In-Ga-Zn oxide (amorphous, 10:1:1 metal atomic ratio), 6 Ga atoms, quenched sample no. 7, free of defects by LAK on r2SCAN geometries (remark: such values missed their lab check; a learned potential made the glass) => mean size of the quadrupole coupling C_Q of ⁷¹Ga (over all) 14.7 MHz, mean size of the quadrupole coupling C_Q of ⁷¹Ga (over the 4 bonded to 4 O) 13.1 MHz